Within GGA-PBE, Hf_Zr× in HfZrH₄ in #12 (24-atom host supercell) is found to have an average outward breathing displacement of the defect's nearest neighbours of -0.026 angstrom and a maximum host-atom displacement of 0.027 angstrom.

SnGe₃ in #156 was studied in r²SCAN (remark: doubtful), where its density of states within about 0.4 eV of the Fermi energy equals 0.119 states/eV per atom.

V_N× in MoN in #194 (N-rich case, periodic cell with 32 atoms) was studied in MACE-MPA-0 (machine-learned potential), where its ΔE_f equals 1.49 eV.

Li_Cu in lautite (CuAsS) in #62 (sublattice concentration 1/8) was studied in MACE-MPA-0 (machine-learned potential), where its energy of substitution equals -1.48 eV.

A freestanding sheet of BiSbSe₃ was studied in GGA-PBE, where its E_vac − E_VBM equals 5.51 eV.

V_Al× in AlBNSb in #156 (36-atom host supercell) was studied in r²SCAN, where its density of states within about 0.4 eV of the Fermi energy equals 0.092 states/eV per atom.

Within GGA-PBEsol, V_Y× (site 2 of 2) in Y₂TaNbO₈ in #5 (24-atom host supercell) is found to have an average outward breathing displacement of the defect's nearest neighbours of 0.144 angstrom and a maximum host-atom displacement of 0.297 angstrom.

A neutral Ti-on-Ga antisite in Ti2GaAs3 in P-6m2 (24-atom cell) was studied in MS2, where its density of states within about 0.4 eV of the Fermi energy equals 0.667 states/eV per atom.